{"compound": "Ni-Ru compound NiRu", "space_group": "#123", "method": "r2SCAN", "N(E) within ~0.2 eV of EF [states/eV per atom]": 1.187, "Fermi-surface average of vF [10⁵ m/s]": 4.258}
{"compound": "Mo-Fe-Ga compound MoFeGa", "space_group": "#107", "method": "LDA", "remark": "doubtful", "N(E) within ~0.2 eV of EF [states/eV per atom]": 0.730, "Fermi-surface average of vF [10⁵ m/s]": 3.017}
{"compound": "willemite-II trisilicon tetranitride", "system": "substitutional bismuth on the silicon site (BiSi), 1 out of 12", "method": "PBEsol", "remark": "doubtful: the moment doesn't fit the electron count, so bands are partly filled on this k-mesh", "cell spin magnetic moment [μB]": 0.777, "largest atomic spin magnetic moment [μB]": 0.108}
{"compound": "sodium strontium phosphide (NaSrP)", "space_group": "#189", "system": "(10-10)-oriented surface, 6.7 Å thick film", "method": "PBE", "surface energy per unit area [J/m2]": 0.7}